{"formula": "a 3-atom Mg cluster on α-cristobalite SiO2(101) with 2.4 OSiMe3 and 2.4 OH per nm²", "case": "lowest form found, unreacted with the surface", "xc": "DFT-PBEsol", "remark": "the same calculation in r2SCAN+rVV10 missed its lab check; an atom lies within the surface; may include a change of the surface itself; includes the cost of raising sunken adatoms to the surface", "E_b/n relative to isolated adatoms (positive = attractive) [eV]": 0.25, "detachment energy of one atom to an isolated adatom [eV]": 0.64}
{"formula": "Ni_2 on fully CH3-terminated Si(111) (one CH3 on each top Si atom)", "case": "lowest-energy geometry found, no chemical reaction with the support", "xc": "r2SCAN+rVV10", "remark": "this method missed its lab check; an atom lies within the surface; may include a change of the surface itself; the lowest form lies wholly beneath the top layer; a much lower form may have been missed; the flat form isn't level", "E_b/n relative to isolated adatoms (positive = attractive) [eV]": 0.01, "detachment energy of one atom to an isolated adatom [eV]": 0.02, "formation energy per metal atom (reference: bulk metal) [eV]": 0.79, "per-atom atomization energy of the supported cluster, to free atoms and the bare surface [eV]": 4.05}